Computed values

Q: What does LAK on r²SCAN geometries give for InGaZnO4 (R3m) with Ta on 11.1% of the Ga sites (1.4×10²¹ cm⁻³) (crystal with Ga and Zn in separate layers, periodic array of neutral dopants, at the undoped r2SCAN lattice, no spin-orbit coupling) (remark: not checked against measurements)?
A: The height of the Fermi level above the conduction band bottom for rigid-band doping of the pure crystal to the same free-electron density is 1.848 eV and the rigid-band density of states at the Fermi level of the undoped host at the same electron concentration is 3.1e+21 per eV per cm³.

Task: estimate the r²SCAN result for niobium-doped SnO<sub>2</sub> (space group P42/mnm) with 4.17% of the tin substituted (1.1×10²¹ dopant atoms/cm³) (periodic array of neutral dopants, at the undoped r2SCAN lattice, no spin-orbit coupling) (remark: not checked against measurements; dopant states pin the Fermi level, so the carrier count is an estimate).
Answer: E<sub>F</sub> − E<sub>CBM</sub> 0.627 eV